Computed values

r2SCAN shifted to the HSE06 gap gives Sc3TaO7 (Cmcm) a static index of refraction (electronic only) of 2.11, an optical dielectric constant of 4.46, a real part of the complex refractive index at 589 nm of 2.16, a static electronic birefringence of 0.074, an optical birefringence at 589 nm of 0.083 and an Abbe number (νd) of 32. r2SCAN+rVV10 shifted to the HSE06 gap predicts that As1 Hg1 P1 (R3m) has a static index of refraction (electronic only) of 3.74, an optical dielectric constant of 14.0, a real part of the complex refractive index at 589 nm of 4.63, a static electronic birefringence of 0.432, an optical birefringence at 589 nm of 0.094 and an optical absorption edge at 1 μm⁻¹ (direct transitions only) of 1.47 eV. r2SCAN shifted to the HSE06 gap gives B1 Li1 O3 Rb2 (C2) a static index of refraction (electronic only) of 1.61, an optical dielectric constant of 2.60, a real part of the complex refractive index at 589 nm of 1.63, a static electronic birefringence of 0.028, an optical birefringence at 589 nm of 0.030 and an Abbe number (νd) of 60. r2SCAN+U shifted to the HSE06 gap gives F5 Fe2 Li1 O1 (Pc) a static index of refraction (electronic only) of 1.70, an optical dielectric constant of 2.87, a real part of the complex refractive index at 589 nm of 1.74, a static electronic birefringence of 0.125, an optical birefringence at 589 nm of 0.150 and an Abbe number (νd) of 22. r2SCAN+U shifted to the HSE06 gap predicts that Ba2NiIrO6 (Fm-3m) has a static index of refraction (electronic only) of 2.53, an optical dielectric constant of 6.41, a real part of the complex refractive index at 589 nm of 3.21, an optical absorption edge at 1 μm⁻¹ (direct transitions only) of 2.07 eV, a calculated E_onset − Eg of 0.13 eV and an optical absorption edge at 10 μm⁻¹ (direct transitions only) of 2.38 eV. r2SCAN shifted to the HSE06 gap gives Cu1 P1 S3 (P42/mnm) a static index of refraction (electronic only) of 2.51, an optical dielectric constant of 6.28, a real part of the complex refractive index at 589 nm of 2.75, a static electronic birefringence of 0.239, an optical birefringence at 589 nm of 0.359 and an optical absorption edge at 1 μm⁻¹ (direct transitions only) of 2.55 eV. r2SCAN shifted to the HSE06 gap predicts that RbBeVO4 (Pna21) has a static index of refraction (electronic only) of 1.81, an optical dielectric constant of 3.29, a real part of the complex refractive index at 589 nm of 1.85, a static electronic birefringence of 0.012, an optical birefringence at 589 nm of 0.014 and an Abbe number (νd) of 29. r2SCAN+rVV10 shifted to the HSE06 gap predicts that C8H14O6 (P21) has a static index of refraction (electronic only) of 1.55, an optical dielectric constant of 2.41, a real part of the complex refractive index at 589 nm of 1.56, a static electronic birefringence of 0.072, an optical birefringence at 589 nm of 0.076 and an Abbe number (νd) of 70. r2SCAN shifted to the HSE06 gap predicts that KPuO(AsO4) (C2/c) has a static index of refraction (electronic only) of 1.84, an optical dielectric constant of 3.38, a real part of the complex refractive index at 589 nm of 1.90, a static electronic birefringence of 0.306, an optical birefringence at 589 nm of 0.410 and an Abbe number (νd) of 13. r2SCAN+rVV10 shifted to the HSE06 gap gives Ba1 Ge2 La2 S8 (Cc) a static index of refraction (electronic only) of 2.32, an optical dielectric constant of 5.38, a real part of the complex refractive index at 589 nm of 2.42, a static electronic birefringence of 0.044, an optical birefringence at 589 nm of 0.047 and an Abbe number (νd) of 17. r2SCAN shifted to the HSE06 gap gives Au1 F2 Rb1 (P63/mmc) a static index of refraction (electronic only) of 1.57, an optical dielectric constant of 2.46, a real part of the complex refractive index at 589 nm of 1.59, a static electronic birefringence of 0.023, an optical birefringence at 589 nm of 0.034 and an Abbe number (νd) of 35. r2SCAN+U shifted to the HSE06 gap gives Ca1 F6 Mg1 Mn1 (P-31c) a static index of refraction (electronic only) of 1.45, an optical dielectric constant of 2.09, a real part of the complex refractive index at 589 nm of 1.45, a static electronic birefringence of 0.025, an optical birefringence at 589 nm of 0.026 and an Abbe number (νd) of 92. r2SCAN shifted to the HSE06 gap predicts that Al1 F1 O4 S1 (C2/c) has a static index of refraction (electronic only) of 1.57, an optical dielectric constant of 2.45, a real part of the complex refractive index at 589 nm of 1.57, a static electronic birefringence of 0.004, an optical birefringence at 589 nm of 0.004 and an Abbe number (νd) of 100. r2SCAN+U shifted to the HSE06 gap predicts that BaNi2In8O15 (Cmc21) has a static index of refraction (electronic only) of 2.00, an optical dielectric constant of 4.02, a real part of the complex refractive index at 589 nm of 2.06, a static electronic birefringence of 0.020, an optical birefringence at 589 nm of 0.021 and an Abbe number (νd) of 24. r2SCAN shifted to the HSE06 gap predicts that Sc2CrNpO8 (Cmmm) has a static index of refraction (electronic only) of 2.30, an optical dielectric constant of 5.27, a real part of the complex refractive index at 589 nm of 2.41, a static electronic birefringence of 0.343, an optical birefringence at 589 nm of 0.443 and an optical absorption edge at 1 μm⁻¹ (direct transitions only) of 2.81 eV. r2SCAN+rVV10 shifted to the HSE06 gap predicts that C8H4F4N2O (P-1) has a static index of refraction (electronic only) of 1.73, an optical dielectric constant of 2.98, a real part of the complex refractive index at 589 nm of 1.77, a static electronic birefringence of 0.500, an optical birefringence at 589 nm of 0.560 and an Abbe number (νd) of 23. r2SCAN shifted to the HSE06 gap predicts that Ru1 Sb1 Ta1 (F-43m) has a static index of refraction (electronic only) of 4.03, an optical dielectric constant of 16.2, a real part of the complex refractive index at 589 nm of 4.90, an optical absorption edge at 1 μm⁻¹ (direct transitions only) of 2.60 eV, a calculated E_onset − Eg of 1.29 eV and an optical absorption edge at 10 μm⁻¹ (direct transitions only) of 2.60 eV. r2SCAN+rVV10 shifted to the HSE06 gap predicts that Br1 I1 Tl2 (P4/mmm) has a static index of refraction (electronic only) of 2.30, an optical dielectric constant of 5.30, a real part of the complex refractive index at 589 nm of 2.47, a static electronic birefringence of 0.008, an optical birefringence at 589 nm of 0.012 and an optical absorption edge at 1 μm⁻¹ (direct transitions only) of 2.81 eV. As measured, Br1 I1 Tl2 (phase not stated) has a refractive index of 2.567 (at 589 nm). r2SCAN shifted to the HSE06 gap predicts that Na1 O7 P2 Ru1 (C2) has a static index of refraction (electronic only) of 1.83, an optical dielectric constant of 3.35, a real part of the complex refractive index at 589 nm of 1.94, a static electronic birefringence of 0.041, an optical birefringence at 589 nm of 0.096 and an optical absorption edge at 1 μm⁻¹ (direct transitions only) of 2.35 eV. r2SCAN+U shifted to the HSE06 gap gives Cs1 Fe1 Na1 O3 (Cmcm) a static index of refraction (electronic only) of 2.14, an optical dielectric constant of 4.58, a real part of the complex refractive index at 589 nm of 2.46, a static electronic birefringence of 0.441, an optical birefringence at 589 nm of 1.030 and an optical absorption edge at 1 μm⁻¹ (direct transitions only) of 1.58 eV. r2SCAN shifted to the HSE06 gap gives Cd1 La2 O6 Pd1 (P21/c) a static index of refraction (electronic only) of 2.38, an optical dielectric constant of 5.66, a real part of the complex refractive index at 589 nm of 2.52, a static electronic birefringence of 0.051, an optical birefringence at 589 nm of 0.064 and an Abbe number (νd) of 12. r2SCAN+rVV10 shifted to the HSE06 gap gives C12H17ClO3 (P-1) a static index of refraction (electronic only) of 1.63, an optical dielectric constant of 2.67, a real part of the complex refractive index at 589 nm of 1.65, a static electronic birefringence of 0.058, an optical birefringence at 589 nm of 0.061 and an Abbe number (νd) of 60. r2SCAN+rVV10 shifted to the HSE06 gap predicts that CrSAt (Pmmn) has a static index of refraction (electronic only) of 3.00, an optical dielectric constant of 8.97, a real part of the complex refractive index at 589 nm of 3.29, a static electronic birefringence of 0.249, an optical birefringence at 589 nm of 1.212 and an optical absorption edge at 1 μm⁻¹ (direct transitions only) of 1.17 eV. r2SCAN shifted to the HSE06 gap predicts that ErYCu2O4 (P-3m1) has a static index of refraction (electronic only) of 2.06, an optical dielectric constant of 4.24, a real part of the complex refractive index at 589 nm of 2.14, a static electronic birefringence of 0.147, an optical birefringence at 589 nm of 0.189 and an Abbe number (νd) of 17.